## monoclinic K₂ZrI₂Br₄ (#12)
r2SCAN+rVV10 results
shortest Zr–Br distance: 2.63 Å
shortest Zr–I distance: 2.88 Å
shortest K–Br distance: 3.39 Å

## BaAg3 (Pnma)
DFT-r2SCAN results
nearest-neighbour Ag–Ag distance: 2.82 Å
shortest Ba–Ag distance: 3.29 Å

## tetragonal MgIn₂Sn₂ (#127)
DFT-r2SCAN results
nearest-neighbour Sn–Sn distance: 2.98 Å
shortest Mg–Sn distance: 3.00 Å
shortest In–Sn distance: 3.09 Å

## hexagonal Ca₅(O₂)(PO₄)₃ (#176)
DFT-r2SCAN results
nearest-neighbour O–O distance: 1.31 Å
shortest P–O distance: 1.54 Å
shortest Ca–O distance: 2.33 Å

## rhombohedral Cs₂BaZn₃F₁₂ (#166)
DFT-r2SCAN results
shortest Zn–F distance: 1.88 Å
shortest Ba–F distance: 2.67 Å
shortest Cs–F distance: 2.89 Å

## InMo6Te6 (C2/m)
r2SCAN+rVV10 results
nearest-neighbour Mo–Mo distance: 2.62 Å
shortest Mo–Te distance: 2.79 Å
shortest In–Te distance: 3.19 Å

## orthorhombic Ca₂AgGaF₈ (#65)
DFT-r2SCAN results
shortest Ga–F distance: 1.88 Å
shortest Ag–F distance: 2.20 Å
shortest Ca–F distance: 2.23 Å

## triclinic Ag₅NpBr₁₂ (#2)
r2SCAN+rVV10 results
shortest Ag–Br distance: 2.60 Å
shortest Np–Br distance: 2.77 Å

## orthorhombic Ba₂Cu₃O₆ (#69)
DFT-r2SCAN results
shortest Cu–O distance: 1.83 Å
shortest Ba–O distance: 2.72 Å

## trigonal La₂GeBr₂ (#164)
r2SCAN+rVV10 results
shortest La–Ge distance: 3.07 Å
shortest La–Br distance: 3.09 Å

## monoclinic ordered Na₁.₅Li₀.₅PbO₃ (#12)
DFT-r2SCAN results
shortest Pb–O distance: 2.20 Å
shortest Li–O distance: 2.28 Å
shortest Na–O distance: 2.37 Å

## triclinic Mg₂FeIrAs₂ (#2)
DFT-r2SCAN results
shortest Fe–As distance: 2.46 Å
shortest Ir–As distance: 2.52 Å
shortest Mg–As distance: 2.66 Å
shortest Mg–Ir distance: 2.68 Å

## rhombohedral Li₃CaVN₃ (#148)
DFT-r2SCAN results
shortest V–N distance: 1.78 Å
shortest Li–N distance: 1.98 Å
shortest Ca–N distance: 2.52 Å

## tetragonal FeNi₂ZnC (#123)
DFT-r2SCAN results
shortest Ni–C distance: 1.88 Å
shortest Fe–C distance: 1.89 Å
shortest Fe–Zn distance: 2.65 Å

## orthorhombic CsOsTeO₆ (#74)
DFT-r2SCAN results
shortest Os–O distance: 1.89 Å
shortest Te–O distance: 1.92 Å
shortest Cs–O distance: 3.11 Å

## tetragonal Ba₄AgGa₅Se₁₂ (#81)
r2SCAN+rVV10 results
shortest Ga–Se distance: 2.38 Å
shortest Ag–Se distance: 2.61 Å
shortest Ba–Se distance: 3.29 Å

## cubic YZrIr₄ (#216)
DFT-r2SCAN results
nearest-neighbour Ir–Ir distance: 2.63 Å
shortest Y–Ir distance: 3.09 Å
shortest Zr–Ir distance: 3.09 Å

## orthorhombic Pd₂Pt₇GaSb₂ (#65)
DFT-r2SCAN results
nearest-neighbour Pt–Pt distance: 2.66 Å
shortest Pt–Sb distance: 2.67 Å
shortest Pt–Ga distance: 2.74 Å
shortest Pd–Sb distance: 2.76 Å

## tetragonal Y₃Co₂Ni (#123)
DFT-r2SCAN results
shortest Y–Co distance: 2.90 Å
shortest Y–Ni distance: 2.93 Å

## CeCoOs (Imma)
DFT-r2SCAN results
nearest-neighbour Co–Co distance: 2.58 Å
nearest-neighbour Os–Os distance: 2.58 Å
shortest Ce–Co distance: 3.03 Å

## Rb2O2 (Cmce)
DFT-r2SCAN results
nearest-neighbour O–O distance: 1.50 Å
shortest Rb–O distance: 2.81 Å

## SrAgZn2 (R3m)
DFT-r2SCAN results
nearest-neighbour Zn–Zn distance: 2.60 Å
shortest Ag–Zn distance: 2.64 Å
shortest Sr–Ag distance: 3.20 Å

## CaLaMg4Ir2 (Amm2)
DFT-r2SCAN results
shortest Mg–Ir distance: 2.71 Å
shortest Ca–Ir distance: 2.96 Å
shortest La–Ir distance: 2.99 Å

## monoclinic Sr₂Cu₃Si₂ (#12)
DFT-r2SCAN results
shortest Cu–Si distance: 2.42 Å
shortest Sr–Cu distance: 3.18 Å